First-principles data

Task: estimate the r2SCAN meta-GGA result for the (110) surface of VHfTaC3 (space group I4mm) (6.6 Å film).
Answer: surface energy 1.4 J/m2

Task: estimate the HSE06 hybrid DFT result for CsK2Au2 (100) (space group Cmc2_1) (7.7 Å film).
Answer: density of states within about 0.2 eV of the Fermi level 0.500 states/eV per atom

Q: What does HSE06 hybrid DFT give for the (10-10) surface of Ca3Mg4 (space group P63/m) (8.1 Å film)?
A: The work function is 2.8 eV.

Task: estimate the HSE12s result for Sc6GeS5 (010) (space group C2/m) (11.0 Å film).
Answer: density of states within about 0.2 eV of the Fermi level 0.395 states/eV per atom

Q: What does PET-MAD-S 1.6 (machine-learned potential) give for the point defect V_As× (site 2 of 2) in Rb2Cd5As4 (space group Cmcm) (44-atom cell, from the pure elements)?
A: The formation energy is 2.2 eV.

Task: estimate the rMS-RPBEl result for LaPtBN (space group P4/nmm).
Answer: density of states within about 0.2 eV of the Fermi level 0.292 states/eV per atom

Q: What does MACE-MPA-0 (machine-learned potential) give for Al3InAsSb3 (space group Cm)?
A: The longitudinal speed of sound in a polycrystal is 4.298 km/s, the transverse speed of sound in a polycrystal is 2.303 km/s and the elastic Debye temperature is 247.8 K.

Q: What does DD-r2SCANH give for Zr3PbO8 (space group I-42m)?
A: The calculated widest gap near the Fermi level is 4.351 eV and the calculated gap between filled and empty levels is 4.351 eV.

Task: estimate the rMS-RPBEl result for the (010) surface of In3AsS3 (space group Cm) (6.1 Å film) (remark: doubtful: it includes the strain energy of another functional's geometry).
Answer: surface energy 0.3 J/m2

Q: What does HSE06 hybrid DFT give for Sc2TaB2 (space group C2/c)?
A: The formation energy is -0.3 eV/atom.

Task: estimate the DFT-LDA result for Y4CTe2 (001) (space group C2/m) (14.6 Å film) (remark: doubtful: it includes the strain energy of another functional's geometry).
Answer: surface energy 0.7 J/m2

Q: What does HSE06 hybrid DFT give for KAg3Te2 (space group C2/m)?
A: The calculated smallest direct gap is 1.038 eV.

Q: What does vdW-DF-cx give for a (110) film of ZrTiPd2 (about 13 Å thick (on the ordered crystal's own axes))?
A: The work function is 3.5 eV.

Q: What does DFT (PBEsol) give for the (001) surface of YRu4Sn6 (space group I-42m) (14.7 Å film)?
A: The work function is 4.7 eV.

Task: estimate the DFT (PBEsol) result for WFe2Al (110) (space group P4/mmm) (4.0 Å film).
Answer: magnetic moment 0.2 μB/atom

Task: estimate the r2SCAN+SOC result for Mg4CuIn (100) (space group C2/c) (7.6 Å film) (remark: doubtful: it includes the strain energy of another functional's geometry).
Answer: surface energy 0.9 J/m2

Q: What does HSE06 hybrid DFT give for the point defect Ga_Al× (next to 4 Sb) in Ga4Al2AsSb5 (space group P1) (36-atom cell, from the pure elements) (remark: doubtful: it includes the strain energy of another functional's geometry)?
A: The formation energy is 0.1 eV.

Q: What does r2SCAN meta-GGA give for a neutral N vacancy (next to 4 Nb and 2 Ta) in TaNb3N4 (space group Amm2) (24-atom cell)?
A: The mean outward shift of the defect site's first shell of neighbours is 0.017 Å and the largest shift of a host atom is 0.024 Å.

Q: What does DFT (PBEsol) give for the (10-10) facet of CsMgBr3 (cesium magnesium bromide) (space group P6_3/mmc) (13.1 Å film)?
A: The ionization potential is 5.8 eV.

Task: estimate the HSE06 hybrid DFT result for the point defect Mn_Ni in Zr3IrNi2Zn3 (space group P-62m) (1 in 6).
Answer: density of states within about 0.4 eV of the Fermi level 0.565 states/eV per atom

Q: What does r2SCAN+D3(BJ) give for the point defect Bi_Se in Au2SeCl2 (space group P-1) (16.7% Bi)?
A: The lattice constant a is 3.766 Å, the lattice constant b is 7.273 Å, the lattice constant c is 8.906 Å, the mean distance from the doped site to its 4 nearest neighbours is 2.799 Å and the change in volume per atom is 1.076 %.

Task: estimate the DFT-LDA result for the point defect V_O× (next to 1 Ru) in Sr4RuFeO8 (space group Cmmm) (28-atom cell, from the pure elements) (remark: doubtful: it includes the strain energy of another functional's geometry).
Answer: formation energy 5.0 eV

Q: What does r2SCAN meta-GGA give for Zr2Sn (100) (space group P4/nmm) (4.1 Å film)?
A: The surface energy is 1.7 J/m2.

Task: estimate the vdW-DF-cx result for the point defect In_Pd in CaPd2Zn2 (space group P4/mbm) (1 in 12).
Answer: density of states within about 0.4 eV of the Fermi level 0.361 states/eV per atom